1. ScBiSe(110) (P4/nmm, tetragonal), 8.1 Å film: DFT (r2SCAN) density of electronic states g(E) within roughly 0.2 eV on either side of the Fermi level 0.639 states/eV per atom
2. Sn2GeTe4 (C2/m, monoclinic): DFT (PBEsol) B0 36 GPa